- am-Al2O3 with 7.2 F per nm² of surface, ligand transfer F* + AlH(CH3)2 → H* + AlF(CH3)2, which hands H to a top Al atom (originally bonded to 2 O and 2 F), surface unit cell of 1.11 nm²: RPBE//r2SCAN+rVV10 (remark: not checked against measurements; one patch of a glass that a learned potential made; the surface is metastable, as it has a lower form) most strongly bound state energy found, relative to the isolated reactants -1.70 eV, E(separated products) − E(most strongly bound state found) 1.50 eV
- α-AlF3(11-20), ligand transfer F* + SiHCl(CH3)2 → Cl* + SiHF(CH3)2, which hands Cl to a top Al atom (originally bonded to 5 F), 1.39 nm² cell: ωB97M-V//r2SCAN+rVV10 (remark: not checked against measurements) most strongly bound state energy found, relative to the isolated reactants -1.56 eV
- surface-fluorinated β-Ga2O3(010), 11.6 F nm⁻², ligand transfer F* + AlCl(CH3)2 → Cl* + AlF(CH3)2, which hands Cl to a top Ga atom (originally bonded to 3 F and 2 O; already with 2 Cl in place of as many F), surface unit cell of 1.37 nm²: r2SCAN+rVV10 (remark: not checked against measurements; the surface is metastable, as it has a lower form) most strongly bound state energy found, relative to the isolated reactants -2.90 eV